Computed values

Compound  Functional  Remark  Result
Cmcm HfGe2(021) on P-4m2 AlGaAs2(112) [zincblende (110)]  r²SCAN+rVV10  -  minimum interfacial distance 2.40 Å; interface dipole 0.14 eV
orthorhombic V$_6$Si$_5$(010) on a hexagonal CdSe(11$\bar{2}$0) substrate  r²SCAN+rVV10 with HSE06 band edges  this method failed a lab check: a barrier's change between two metals on one substrate  E$_c$ − E$_F$ at the interface 0.13 eV; E$_F$ − E$_v$ at the interface 1.33 eV